{"formula": "tetragonal Ti2CrPd", "sg": "P4/mmm", "xc": "r²SCAN", "G [GPa]": 63, "tensile modulus [GPa]": 165}
{"formula": "tetragonal TbTiSi", "sg": "P4/nmm", "xc": "r²SCAN", "G [GPa]": 59, "tensile modulus [GPa]": 146}
{"formula": "monoclinic MgSiAsP", "sg": "Cc", "xc": "r²SCAN", "G [GPa]": 35, "tensile modulus [GPa]": 90}
{"formula": "monoclinic MnRuAs4", "sg": "P2/m", "xc": "r²SCAN", "G [GPa]": 81, "tensile modulus [GPa]": 191}
{"formula": "trigonal Hf2(CN2)N2", "sg": "P-3m1", "xc": "r2SCAN+rVV10", "G [GPa]": 26, "tensile modulus [GPa]": 75}
{"formula": "orthorhombic Hf3Se4", "sg": "Cmmm", "xc": "r²SCAN", "G [GPa]": 42, "tensile modulus [GPa]": 110}
{"formula": "cubic double perovskite Ba2CaOsO6", "xc": "r²SCAN", "G [GPa]": 62, "tensile modulus [GPa]": 159}
{"formula": "tetragonal BaPdSn3", "sg": "I4mm", "xc": "r²SCAN", "G [GPa]": 27, "tensile modulus [GPa]": 71.5}
{"formula": "cubic Th2C", "sg": "Fd-3m", "case": "no spin", "xc": "r²SCAN", "G [GPa]": 32.3, "tensile modulus [GPa]": 81.4}
{"formula": "γ-magnesium orthogermanate", "lab value": "shear modulus 110 GPa (spinel, single crystal, 298 K)", "xc": "r²SCAN", "G [GPa]": 109, "tensile modulus [GPa]": 271}
{"formula": "YNi5", "sg": "P6/mmm", "xc": "r²SCAN", "G [GPa]": 79, "tensile modulus [GPa]": 204}
{"formula": "tetragonal lithium cyanamide", "sg": "I4/mmm", "xc": "r2SCAN+rVV10", "G [GPa]": 14, "tensile modulus [GPa]": 39}